tetragonal Fr2AsCl5 (space group I4mm, #107), S substituting for Cl (site 2 of 2), 1 of 20 replaced
functional: r2SCAN+rVV10
remark: doubtful: it includes the strain energy of another functional's geometry
energy of substitution: 2.42 eV

orthorhombic Mo2S3Te (space group Pmm2, #25), Bi substituting for Mo (site 4 of 4), 1 of 8 replaced
functional: hybrid DFT (HSE06)
remark: doubtful: it includes the strain energy of another functional's geometry
energy of substitution: 5.82 eV

ScIn2Al2N5 (space group Imm2), Cd substituting for Al, 1 in 10
functional: DFT (r2SCAN)
energy of substitution: 5.32 eV

orthorhombic MgB4 (magnesium tetraboride) (space group Pnma, #62), Bi substituting for Mg, 1 of 8 replaced
functional: hybrid DFT (HSE06)
energy of substitution: 4.97 eV

hexagonal BaAl2O4 (barium monoaluminate) (space group P6322, #182), Zr substituting for Al, 1 of 12 replaced
functional: AM05
remark: doubtful: it includes the strain energy of another functional's geometry
energy of substitution: 1.58 eV

hexagonal Ta4CN3 (space group P-6m2, #187), O substituting for N (site 1 of 2), 1 of 12 replaced
functional: revTPSS
remark: doubtful: it includes the strain energy of another functional's geometry
energy of substitution: -1.45 eV

tetragonal LaSc2Ni (space group P4/mmm, #123), Co substituting for Ni, 1 of 8 replaced
functional: r2SCAN+rVV10
energy of substitution: 0.45 eV

tetragonal Hg4ZnSeTe4 (space group I-4, #82), Cd substituting for Hg, 1 of 12 replaced
functional: DFT (LDA)
remark: doubtful: it includes the strain energy of another functional's geometry
energy of substitution: -0.49 eV

tetragonal Hf3Te2 (space group I4/mmm, #139), Ta substituting for Hf (13-fold site), 1 of 15 replaced
functional: PET-MAD-S 1.6 (machine-learned potential)
remark: doubtful: it includes the strain energy of another functional's geometry
energy of substitution: 1.00 eV

hexagonal YAl3C3 (space group P63/mmc, #194), In substituting for Al (3-fold site), 1 of 18 replaced
functional: DFT (LDA)
remark: doubtful: it includes the strain energy of another functional's geometry
energy of substitution: 2.59 eV

tetragonal RhNi2Al3 (space group P4/mmm, #123), Ag substituting for Ni, 1 of 8 replaced
functional: DFT-PBEsol
energy of substitution: 1.51 eV

monoclinic Ca3Pt7Zn2 (space group C2/m, #12), Cd substituting for Zn, 1 of 6 replaced
functional: DFT (r2SCAN)
energy of substitution: 0.84 eV